Computed values

PBEsol predicts that a Pt-for-Al substitution in wurtzite AlN (charge +1, 2 unpaired electrons) (remark: its small supercell probably lowers the symmetry) has a distance from Pt to N (the 3 nearest N) of 2.04 Å, a stretching force constant between Pt and N (the 3 nearest N) of 7.4 eV/Å², a distance from Pt to N (the 4th nearest N) of 2.04 Å and a stretching force constant between Pt and N (the 4th nearest N) of 9.9 eV/Å².